DFT results

elemental manganese in No. 223
functional: LAK
N(E) within ~0.4 eV of E_F: 1.508 states/eV per atom

Ag₃CuIn₂ in No. 6
functional: DFT-r2SCAN
remark: doubtful
N(E) within ~0.4 eV of E_F: 0.243 states/eV per atom

In₂Ge₂ScGaTe₆ in No. 5
functional: DFT-r2SCAN
N(E) within ~0.4 eV of E_F: 0.291 states/eV per atom

zinc-blende indium monobismuthide
functional: DFT-HSE06
N(E) within ~0.4 eV of E_F: 0.063 states/eV per atom
ω_max(Γ) of the simulation cell: 147.1 1/cm

CaCo2SiSb in Fmm2
functional: DFT-r2SCAN
N(E) within ~0.4 eV of E_F: 0.581 states/eV per atom
ω_max(Γ) of the simulation cell: 388.2 1/cm

Lu₆P₃TeSe₂ in No. 12
functional: LDA (VWN)
N(E) within ~0.4 eV of E_F: 0.320 states/eV per atom

Sr2Sc2InGa in Imma
functional: rev-vdW-DF2
N(E) within ~0.4 eV of E_F: 0.736 states/eV per atom
ΔH_mix relative to SrScIn (P4/nmm) and SrScGa (P4/nmm): 6.157 meV per atom

Au₆TeO₆ in No. 148
functional: DFT-PBEsol
N(E) within ~0.4 eV of E_F: 0.348 states/eV per atom
elastic stiffness constant C11: 93.47 GPa
elastic stiffness constant C12: 51.83 GPa
elastic stiffness constant C13: 55.17 GPa
elastic stiffness constant C33: 75.71 GPa
elastic stiffness constant C44: 10.94 GPa